With HSE06, we obtain for monoclinic BaFe(PO4)2 (space group #12) a theoretical band-gap energy of 0.00 eV.
Calculations on monoclinic KLiCuF6 (space group #12) with HSE06 yield a maximum absolute local magnetic moment on Cu (atomic-sphere integration) of 0.71 μ_B.
Calculations on monoclinic HfTi2Ni4As4 (space group #6) with r2SCAN yield an average volume per atom of 14.9 Å3/atom.
Calculations on Cs3TeF8 (space group I-42m) with r2SCAN yield a largest on-site spin moment (sphere-integrated) of 0.17 μ_B.
With r2SCAN, we obtain for Zr4Ir7Si6 (space group Im-3m) an average Bader volume of Zr of 12.4 Å3, an average Bader volume of Ir of 19.7 Å3 and an average Bader volume of Si of 12.4 Å3.
With r2SCAN, we obtain for cubic VWCr2 (space group #225) a volume-normalized absorption cross section of a small nanosphere in water (400–700 nm) of 7.6 μm²/μm³ and a volume-normalized absorption cross section of a small nanosphere in water (700–1350 nm) of 4.5 μm²/μm³.
With r2SCAN, we obtain for tetragonal Y5As4S (space group #87) a plasma energy of 3.48 eV, a square root of the mean-square Fermi velocity of 7.78 ×10⁵ m/s, a ρλ of 31.9 ×10⁻¹⁶ Ω m², a minimum plasma energy ħω_p of 3.43 eV, a maximum plasma frequency of 3.60 eV and a resistivity–mean free path product along the best axis of 29.8 ×10⁻¹⁶ Ω m².
Calculations on orthorhombic Li2(NH3BH3)(BH4)2 (space group #62) with r2SCAN yield a m_e* along a of 1.2 m₀, an electron effective mass along the c axis of 1.4 m₀ and an electron effective mass along [010] of 3.5 m₀.